First-principles data

- gaseous TeHCl, name: chlorohydridotellurium: ωB97X-D3(BJ) Hirshfeld charge on the Te atom 0.14 e, Hirshfeld charge on the H atom 0.01 e, Hirshfeld charge on the Cl atom -0.15 e
- gaseous TeMe(SMe)⁻, doublet, anion of: (methanethiolato)(methyl)tellurium: ωB97X-D3(BJ) Hirshfeld charge on the Te atom -0.32 e, Hirshfeld charge on the methyl ligand -0.17 e, Hirshfeld charge on the methanethiolato ligand -0.52 e, Hirshfeld spin population on the Te atom 0.57, Hirshfeld spin population on the methyl ligand 0.03, Hirshfeld spin population on the methanethiolato ligand 0.40
- gaseous TeHI⁻, doublet, anion of: hydridoiodotellurium: ωB97X-D3(BJ) Hirshfeld charge on the Te atom -0.37 e, Hirshfeld charge on the H atom -0.04 e, Hirshfeld charge on the I atom -0.59 e, Hirshfeld spin population on the Te atom 0.63, Hirshfeld spin population on the H atom 0.01, Hirshfeld spin population on the I atom 0.36
- gaseous Te(tBu)2⁻, doublet, in loosely held pieces, anion of: bis(tert-butyl)tellurium: ωB97X-D3(BJ) Hirshfeld charge on the Te atom -0.55 e, Hirshfeld spin population on the Te atom 0.00
- gaseous Te(iPr)2, name: diisopropyltellurium: ωB97X-D3(BJ) Hirshfeld charge on the Te atom 0.04 e, Hirshfeld charge on each isopropyl ligand -0.02 e
- gaseous TeH(OSiMe3), name: hydrido(trimethylsiloxo)tellurium: ωB97X-D3(BJ) Hirshfeld charge on the Te atom 0.20 e, Hirshfeld charge on the lone H on the central Te 0.00 e, Hirshfeld charge on the trimethylsiloxo ligand -0.19 e
- gaseous TeO2Br2, name: dibromodioxotellurium: ωB97X-D3(BJ) Hirshfeld charge on the Te atom 0.74 e, Hirshfeld charge on each O atom -0.37 e, Hirshfeld charge on each Br atom -0.01 e
- gaseous TeF5⁺, singlet, cation of: tellurium pentafluoride: ωB97X-D3(BJ) Hirshfeld charge on the Te atom 1.23 e, least positive Hirshfeld charge on one F atom -0.06 e, most positive Hirshfeld charge on one F atom -0.04 e
- gaseous TeOBr⁻, singlet, anion of: bromooxotellurium: ωB97X-D3(BJ) (remark: a ground state's spin is unsure) Hirshfeld charge on the Te atom -0.06 e, Hirshfeld charge on the O atom -0.55 e, Hirshfeld charge on the Br atom -0.39 e
- gaseous Te(OMe)⁻, singlet, anion of: methoxotellurium: ωB97X-D3(BJ) Hirshfeld charge on the Te atom -0.60 e, Hirshfeld charge on the methoxo ligand -0.40 e
- gaseous TeH(SiMe3)⁺, doublet, cation of: hydrido(trimethylsilyl)tellurium: ωB97X-D3(BJ) Hirshfeld charge on the Te atom 0.50 e, Hirshfeld charge on the lone H on the central Te 0.06 e, Hirshfeld charge on the trimethylsilyl ligand 0.44 e, Hirshfeld spin population on the Te atom 0.93, Hirshfeld spin population on the lone H on the central Te 0.01, Hirshfeld spin population on the trimethylsilyl ligand 0.06